* an isolated pair of neutral K and W atoms, lowest electronic state found: scalar-relativistic r2SCAN highest occupied orbital energy (0.7 Å apart) -5.67 eV, highest occupied orbital energy (0.8 Å apart) -4.96 eV, highest occupied orbital energy (0.9 Å apart) -4.87 eV, highest occupied orbital energy (1 Å apart) -4.67 eV, highest occupied orbital energy (1.1 Å apart) -4.36 eV, highest occupied orbital energy (1.2 Å apart) -4.40 eV
* a-SiO2 with 4.1 surface OH sites per nm², etch step (*O)SiF3 + CF4(g) → *OCF3 + SiF4(g) (CF4 breaking the last Si-O back bond; once the site has reacted with 2 HF), initial d(Si-F) = 1.56, 1.57, 1.57 Å and d(Si-O) = 1.60 Å at the reacting Si, 1.60 Å bond broken, cell area 1.45 nm²: r2SCAN+rVV10 (remark: one patch of a glass that a learned potential made; one site of one small amorphous model; the surface is metastable, as it has a lower form) highest occupied level of the slab (before the step, relative to vacuum) -8.19 eV, lowest unoccupied level of the slab (before the step, relative to vacuum) -1.76 eV, change in the cell's outward dipole (at the transition state, from the surface before the step) 0.12 e Å
* oxygen vacancy near the a-HfO2/a-InGaZn4O7 interface, mixed Hf/In/Zn coordination (1/1/2), 0.9 Å inside a-InGaZn4O7 from interface 2: TASK (remark: one site in one model; a nearby site is lower; a lower state of another sort isn't counted; not converged with the cell's size; a lower structure may be missing; the same calculation in HSE06 missed its lab check) effective correlation energy U (charge +1) 0.62 eV
* an adatom of Au on free-standing monolayer GaTe: r2SCAN+rVV10 + spin-orbit coupling (remark: the same atoms are lower as another defect; such values missed their lab check) transition level above valence band (+1/0) 0.45 eV, transition level below conduction band (+1/0) 1.26 eV, transition level relative to the vacuum level (+1/0) -4.96 eV, transition level above valence band (0/-1) 1.67 eV, transition level below conduction band (0/-1) 0.04 eV, transition level relative to the vacuum level (0/-1) -3.74 eV
* gaseous BrF4, name: bromine tetrafluoride: ωB97X-D3(BJ) Hirshfeld charge on the Br atom 0.71 e, Hirshfeld charge on each F atom -0.18 e, Hirshfeld spin population on the Br atom 0.40, Hirshfeld spin population on each F atom 0.15
* amorphous InGaZnO4 of low density (5.53 g/cm³): DFT (r2SCAN) (remark: a learned potential made the glass; sensitive to soft modes) ionic part of the static dielectric constant 7.6
* elementary step CH2CHN* → CHCHN* + H* at the Al/Ni-terminated (110) surface of NiAl: RPBE//rev-vdW-DF2 activation barrier from the adsorbed reactant 0.85 eV
* amorphous indium gallium zinc oxide with an atomic ratio of In:Ga:Zn = 1:1:2, O atom (of a hydroxyl; neighbours Ga at 1.95 Å (which has 4 O), Zn at 2.01 Å (4 O), In at 2.35 Å (5 O); H at 0.981 Å; 0.98 Å from the defect) at interstitial H (charge +1; as a hydroxyl; nearest metals Ga at 2.5 Å, Zn at 2.6 Å, Zn at 2.6 Å, Ga at 2.7 Å and In at 2.7 Å): DFT (r2SCAN) (remark: not checked against measurements; a learned potential made the glass; without the cell's charged background, about 0.2 eV higher per unit of positive charge; with the core hole its sign may differ) initial-state O 1s binding-energy shift (relative to its element's mean in the defect-free film) 1.04 eV, initial-state O 1s binding-energy shift (relative to the same atom without the defect) 1.80 eV
* free pair of neutral iron and krypton atoms, lowest-energy electronic solution found, head-on encounter, energy as E_CM: scalar-relativistic ωB97M-V (remark: not checked against measurements) distance of closest approach (at 1 eV) 2.315 Å, distance of closest approach (at 3 eV) 1.928 Å, distance of closest approach (at 10 eV) 1.595 Å, distance of closest approach (at 30 eV) 1.314 Å, distance of closest approach (at 100 eV) 1.030 Å, distance of closest approach (at 300 eV) 0.801 Å
* an adlayer of atomic F on Co/Si-terminated CoSi2(110), 1.21 nm² cell: rev-vdW-DF2 (remark: not checked against measurements; the surface itself rearranges; may be far too high, as forms that rebuild the surface were set aside) mean formation energy per adsorbate (14.8 per nm², against F2(g)) -3.64 eV, mean formation energy per adsorbate (16.5 per nm², against F2(g)) -3.56 eV, mean formation energy per adsorbate (17.3 per nm², against F2(g)) -3.44 eV
* strained Si(001)-2x1:Cl (−1.5% in-plane, negative for compression), reaction SiCl2(g) + Cl* → SiCl3* (insertion in a surface bond) at a surface Si atom, surface supercell of 2.29 nm²: ωB97M-V//r2SCAN+rVV10 with a CCSD(T) cluster correction (remark: not checked against measurements) adsorption energy before reaction (negative if bound) -0.30 eV, reaction energy (from the separated reactants to the product) -1.52 eV
* clean (0001) face of Al2O3 in the alpha phase, C atom (in C2H5; bonded to 3 H and C; one of 2 alike) of reacted AlEt3 (split into C2H5Al (on O) and 2 × C2H5 (on Al)), at a coverage of 0.73/nm²: PBEsol ΔSCF on r2SCAN+rVV10 geometries (remark: not checked against measurements; other products may be lower) core-level C 1s binding-energy shift (relative to C bonded to 3 H and C in gaseous AlEt3) -1.60 eV
* Li2AuGa [F-43m]: DFT (PBEsol) (remark: not checked against measurements) electron-phonon coupling constant λ 0.444, transport electron-phonon coupling constant λ_tr 0.441, logarithmic average phonon energy ω_log 12.7 meV
* gaseous SnHF2⁻, singlet, anion of: difluorohydridotin: ωB97X-D3(BJ) harmonic wavenumber (mode 1 of 6 in ascending order) 172 cm-1, harmonic wavenumber (mode 2 of 6 in ascending order) 471 cm-1, harmonic wavenumber (mode 3 of 6 in ascending order) 492 cm-1, harmonic wavenumber (mode 4 of 6 in ascending order) 568 cm-1, harmonic wavenumber (mode 5 of 6 in ascending order) 605 cm-1, harmonic wavenumber (mode 6 of 6 in ascending order) 1550 cm-1
* gaseous TiCl(NH2)2⁺, singlet, cation of: diamidochlorotitanium: ωB97X-D3(BJ) Hirshfeld charge on the Ti atom 0.87 e, Hirshfeld charge on the Cl atom -0.04 e, Hirshfeld charge on each amido ligand 0.08 e
* amorphous indium gallium zinc oxide with an atomic ratio of In:Ga:Zn = 1:2:1, O atom (bonded to 3 Ga; to 1 In and 2 Ga without the defect; 4.00 Å from the defect) at an O vacancy holding one H (charge +1; as H on metal; the missing O was bonded to 3 In and 1 Ga; nearest metals In at 1.9 Å, In at 2.5 Å, In at 2.6 Å, Ga at 2.7 Å and Zn at 3.0 Å): LAK on r2SCAN geometries (remark: such values missed their lab check; a learned potential made the glass; includes a lasting rearrangement of the glass) quadrupole coupling C_Q of ¹⁷O 4.81 MHz